First-principles data

Q: What does PBEsol ΔSCF on r²SCAN+rVV10 geometries give for a surface W atom (bonded to 10 W, and to Si and C of the adsorbate; 0.1 Å above the adsorbate-free surface's top heavy atom) beside the adsorbed product of the step SiMe3* → SiMe2* + Me* (earlier: SiMe3(NMe2) dissociates at its bond to NMe2) on bare W(110) (coverage 0.88 per nm²) (remark: its lab check passed, but had no case like this; the product may have lower forms)?
A: The BE(W 4f7/2) relative to the Fermi edge with single-line experimental calibration is 31.26 eV and the XPS chemical shift of W 4f7/2 from the substrate component is -0.13 eV.